Calculated properties

BaYFe2O5 [Pmma] was studied in DFT-HSE06, where its maximum local moment m_max equals 3.78 μ_B, its net magnetization equals 0.00 T and its magnetic energy difference ΔE = E_other − EFM (lowest-energy other order) equals -164 meV per magnetic atom. Pt3CeB [P4mm, no. 99] was studied in DFT-r2SCAN (remark: the magnetic order is undecided), where its maximum local moment m_max equals 0.86 μ_B, its net magnetization equals 0.13 T, its absolute value of the spin polarization at EF equals 65 % and its magnetic energy difference ΔE = E_other − EFM (lowest-energy other order) equals 1 meV per magnetic atom. MnAs2O6 [P-31m, no. 162] was studied in DFT-r2SCAN, where its maximum local moment m_max equals 4.30 μ_B, its net magnetization equals 0.00 T and its magnetic energy difference ΔE = E_other − EFM (lowest-energy other order) equals -8 meV per magnetic atom. Within DFT-r2SCAN, Mo2TaTi2 [R-3m, no. 166] (remark: the magnetic order is undecided) is found to have a maximum local moment m_max of 0.12 μ_B, a net magnetization of 0.04 T, an absolute value of the spin polarization at EF of 3 % and a magnetic energy difference ΔE = E_other − EFM (lowest-energy other order) of 1 meV per magnetic atom. MnCo5Ga2 [P4/mmm] was studied in DFT-r2SCAN, where its maximum local moment m_max equals 3.26 μ_B, its net magnetization equals 1.29 T, its absolute value of the spin polarization at EF equals 6 % and its magnetic energy difference ΔE = E_other − EFM (lowest-energy other order) equals 102 meV per magnetic atom. Within r2SCAN+rVV10, Sn4In8Cd3CoAs16 [I-4m2, no. 119] is found to have a maximum local moment m_max of 2.18 μ_B, a net magnetization of 0.00 T and a magnetic energy difference ΔE = E_other − EFM (lowest-energy other order) of -36 meV per magnetic atom. Cu4Pd3Mn [P4/mmm, no. 123] was studied in DFT-r2SCAN, where its maximum local moment m_max equals 4.07 μ_B, its net magnetization equals 0.50 T, its absolute value of the spin polarization at EF equals 12 % and its magnetic energy difference ΔE = E_other − EFM (lowest-energy other order) equals 12 meV per magnetic atom. Zr3FeI3 [P2_1/m, no. 11] was studied in r2SCAN+rVV10 (remark: the magnetic order is undecided), where its maximum local moment m_max equals 0.42 μ_B, its net magnetization equals 0.00 T, its absolute value of the spin polarization at EF equals 0.00 % and its magnetic energy difference ΔE = E_other − EFM (lowest-energy other order) equals -4 meV per magnetic atom. Y4BS3 [R-3m, no. 166] was studied in r2SCAN+rVV10 (remark: the magnetic order is undecided), where its maximum local moment m_max equals 0.36 μ_B, its net magnetization equals 0.04 T, its absolute value of the spin polarization at EF equals 34 % and its magnetic energy difference ΔE = E_other − EFM (lowest-energy other order) equals 0.0 meV per magnetic atom. Within r2SCAN+rVV10, FeRu2Si [Fm-3m, no. 225] is found to have a maximum local moment m_max of 3.21 μ_B, a net magnetization of 0.95 T, an absolute value of the spin polarization at EF of 81 % and a magnetic energy difference ΔE = E_other − EFM (lowest-energy other order) of 106 meV per magnetic atom. When it is measured, the ordered moment is 3.7 μB (Heusler, L21/B2, for Fe, 4.2 K). VNi27Si26 [Pm-3m] was studied in DFT-r2SCAN, where its maximum local moment m_max equals 2.04 μ_B, its net magnetization equals 0.00 T, its absolute value of the spin polarization at EF equals 0.00 % and its magnetic energy difference ΔE = E_other − EFM (lowest-energy other order) equals -81 meV per magnetic atom. Fe5MnGe3 [P-31m, no. 162] was studied in DFT-r2SCAN (remark: the magnetic order is undecided), where its maximum local moment m_max equals 3.43 μ_B, its net magnetization equals 1.16 T, its absolute value of the spin polarization at EF equals 43 % and its magnetic energy difference ΔE = E_other − EFM (lowest-energy other order) equals -18 meV per magnetic atom. Within DFT-r2SCAN, CoV3 [Fm-3m, no. 225] is found to have a maximum local moment m_max of 1.32 μ_B, a net magnetization of 0.19 T, an absolute value of the spin polarization at EF of 25 % and a magnetic energy difference ΔE = E_other − EFM (lowest-energy other order) of 12 meV per magnetic atom. Within DFT-HSE06, V3Si2O8 [P2_1/c, no. 14] is found to have a maximum local moment m_max of 2.22 μ_B, a net magnetization of 0.00 T and a magnetic energy difference ΔE = E_other − EFM (lowest-energy other order) of -14 meV per magnetic atom. ZnCo2Ce [P6_3/mmc, no. 194] was studied in DFT-r2SCAN, where its maximum local moment m_max equals 1.63 μ_B, its net magnetization equals 0.00 T and its absolute value of the spin polarization at EF equals 0.00 %. CaInCrS4 [Imma] was studied in DFT-r2SCAN, where its maximum local moment m_max equals 2.82 μ_B, its net magnetization equals 0.00 T and its magnetic energy difference ΔE = E_other − EFM (lowest-energy other order) equals -7 meV per magnetic atom. Within DFT-r2SCAN, MnCo2Ga4 [R-3m] is found to have a maximum local moment m_max of 3.29 μ_B, a net magnetization of 0.00 T, an absolute value of the spin polarization at EF of 0.00 % and a magnetic energy difference ΔE = E_other − EFM (lowest-energy other order) of -22 meV per magnetic atom. Mn21O40 [P1, no. 1] was studied in r2SCAN+U, where its maximum local moment m_max equals 3.98 μ_B, its net magnetization equals 1.02 T and its magnetic energy difference ΔE = E_other − EFM (lowest-energy other order) equals -2 meV per magnetic atom. Hf5RhSb2 [I4/mcm] was studied in DFT-r2SCAN (remark: the magnetic order is undecided), where its maximum local moment m_max equals 0.08 μ_B, its net magnetization equals 0.04 T, its absolute value of the spin polarization at EF equals 9 % and its magnetic energy difference ΔE = E_other − EFM (lowest-energy other order) equals 1 meV per magnetic atom. MoCa8Sr23O32 [P4/mmm, no. 123] was studied in DFT-r2SCAN, where its maximum local moment m_max equals 2.33 μ_B, its net magnetization equals 0.00 T and its magnetic energy difference ΔE = E_other − EFM (lowest-energy other order) equals -3 meV per magnetic atom. Within DFT-r2SCAN, TaRuO4 [I4_1md, no. 109] (remark: the magnetic order is undecided) is found to have a maximum local moment m_max of 0.59 μ_B, a net magnetization of 0.17 T, an absolute value of the spin polarization at EF of 100 % and a magnetic energy difference ΔE = E_other − EFM (lowest-energy other order) of 1 meV per magnetic atom. GaCo3Ge2 [P6/mmm, no. 191] was studied in DFT-r2SCAN, where its maximum local moment m_max equals 0.92 μ_B, its net magnetization equals 0.00 T, its absolute value of the spin polarization at EF equals 0.00 % and its magnetic energy difference ΔE = E_other − EFM (lowest-energy other order) equals -19 meV per magnetic atom. CrCd4Zn3Sn8Sb16 [I-4] was studied in r2SCAN+rVV10, where its maximum local moment m_max equals 3.62 μ_B, its net magnetization equals 0.04 T, its absolute value of the spin polarization at EF equals 100 % and its magnetic energy difference ΔE = E_other − EFM (lowest-energy other order) equals 16 meV per magnetic atom. Ni4Mn [Cmmm, no. 65] was studied in DFT-r2SCAN, where its maximum local moment m_max equals 3.54 μ_B, its net magnetization equals 1.33 T, its absolute value of the spin polarization at EF equals 45 % and its magnetic energy difference ΔE = E_other − EFM (lowest-energy other order) equals 32 meV per magnetic atom. Measurements on Ni0.8Mn0.2 (alloy) find an ordered moment of 0.98 μB (for Mn, 96 K, in 20 kOe field, neutron diffuse scattering) and a saturation moment per atom of 0.43 μB (96 K, at elevated temperature, not extrapolated to 0 K, magnetization).